First-principles data

Within PBEsol, the band of the Ge-Si stretch of SiH3 bonded to Ge (mixed with the motion of the slab's own bonds; one mode per cell) at the reacting site after the step Si2H6(g) → SiH3* + SiH3* (at the two atoms of one dimer (bare Si and bare Ge)) on (2×1) Si(001) with H termination everywhere else (2.4 nm² cell) (remark: the product may have lower forms) is found to have a harmonic vibrational wavenumber ν̃ of 344 cm-1. The band of the Si-O stretch of OH bonded to Si (mixed with the Si-O stretch of O bonded to Hf and Si; motion of the slab's own bonds; 2 modes per cell) at the reacting site after the step O-H* + O-Hf(C5H5)(NMe2)2* → (O)2Hf(C5H5)(NMe2)* + HNMe2 (earlier: HfCp(NMe2)3 binds at O-H and loses NMe2 as HNMe2) on amorphous SiO2 with a surface OH density of 4.1 nm⁻² (1.5 nm² cell) was studied in r2SCAN+rVV10 (remark: such values missed their lab check in r2SCAN+rVV10; one small patch, and a learned potential made the glass; the product may have lower forms), where its intensity-weighted ⟨ν̃_harm⟩ equals 974 cm-1 and its harmonic frequency with H replaced by D equals 973 cm-1. The band of the rock of NH2 bonded to Ga (mixed with the wag of NH2 bonded to Ga; the 3rd highest in wavenumber of 3 such; 2 modes per cell) on GaN(0001) surface with 75% of the surface Ga sites terminated by NH2 and 25% by NH3 (1.0 nm² cell) was studied in r2SCAN+rVV10 (remark: the slab has an unscreened polarization field), where its intensity-weighted ⟨ν̃_harm⟩ equals 774 cm-1 and its harmonic frequency with H replaced by D equals 570 cm-1. The As_{Si}–C_{Si} center in 4H-silicon carbide (4H polytype, charge +1, C1 symmetry, local vibrational mode: the 5th highest of 6 found about its light atoms, mainly a stretch of C-C, in a phonon gap) was studied in r2SCAN (remark: its lab check passed, but had no case like this; the defect has a further local mode, which wasn't calculated), where its ω_harm equals 690 cm-1, its harmonic frequency with ¹³C substituted for ¹²C at the defect C atom equals 687 cm-1 and its harmonic vibrational frequency with carbon-13 substituted for carbon-12 at a neighboring site 1.69 Å from the defect's carbon atom equals 678 cm-1. The band of the Al-F stretch of F bonded to Al (mixed with the motion of the slab's own bonds; 7 modes per cell) on fluorinated α-Al2O3(0001), with 5.1 terminal F and 5.1 bridging F per nm² (1.4 nm² cell) was studied in rev-vdW-DF2 (remark: such values missed their lab check in r2SCAN+rVV10), where its intensity-weighted ⟨ν̃_harm⟩ equals 909 cm-1. Within PBEsol, the band of the umbrella of SiH3 bonded to Si (one mode per cell) at the reacting site after the step SiH4(g) → SiH3* + H* (at the two atoms of one dimer (bare Si and bare Si)) on clean Si0.5Ge0.5(001)-2×1 (2.5 nm² cell) (remark: the product may have lower forms) is found to have a harmonic vibrational wavenumber ν̃ of 805 cm-1. Within r2SCAN, C on O's site next to interstitial H in monoclinic ZrO2 (P21/c) (charge +1, at a 3-fold site of O, C1 symmetry, local vibrational mode: the 3rd highest of 3, mainly a stretch of O-C) (remark: its lab check passed, but had no case like this) is found to have an ω_harm of 866 cm-1, a harmonic frequency with ¹³C substituted for ¹²C at the defect C atom of 845 cm-1 and a harmonic wavenumber after ¹⁶O → ¹⁸O isotopic substitution of one oxygen atom 1.50 Å from the defect's carbon of 851 cm-1. Within PBEsol, the band of the N-H stretch of hydrogen-bonded NH3 bonded to Al (the lower in wavenumber of 2 such; 3 modes per cell) on AlN(0001) surface with 75% of the surface Al sites terminated by NH2 and 25% by NH3 (1.0 nm² cell) (remark: the slab has an unscreened polarization field) is found to have an intensity-weighted ⟨ν̃_harm⟩ of 2765 cm-1. The P_{S}–H_{i} center in molybdenite (molybdenum disulfide) (#194) (2H polytype, at the measured lattice, charge 0, C3v symmetry, local vibrational mode: the 2nd highest of 2, a bend or wag of H across its bond to P, 2-fold degenerate) was studied in RPBE, where its ω_harm equals 561 cm-1. gaseous Co(NH2)⁺ (quartet, cation of: amidocobalt) was studied in ωB97X-D3(BJ), where its mode 1 harmonic frequency (6 modes sorted low to high) equals 600 cm-1, its mode 2 harmonic frequency (6 modes sorted low to high) equals 666 cm-1, its mode 3 harmonic frequency (6 modes sorted low to high) equals 669 cm-1, its mode 4 harmonic frequency (6 modes sorted low to high) equals 1582 cm-1, its mode 5 harmonic frequency (6 modes sorted low to high) equals 3521 cm-1 and its mode 6 harmonic frequency (6 modes sorted low to high) equals 3611 cm-1. Within ωB97X-D3(BJ), gaseous GeFI⁺ (doublet, cation of: fluoroiodogermylene) is found to have a mode 1 harmonic frequency (3 modes sorted low to high) of 108 cm-1, a mode 2 harmonic frequency (3 modes sorted low to high) of 176 cm-1 and a mode 3 harmonic frequency (3 modes sorted low to high) of 747 cm-1. Within rev-vdW-DF2, the band of the N-H stretch of weakly hydrogen-bonded NH bonded to two Si (one mode per cell) at the reacting site before the step N-H* + Hf(NEtMe)4 → N-Hf(NEtMe)3* + HNEtMe on β-Si3N4(0001) with 6.0 NH2 and 6.0 NH per nm² (1.5 nm² cell) (remark: such values missed their lab check in r2SCAN+rVV10) is found to have a harmonic vibrational wavenumber ν̃ of 3261 cm-1.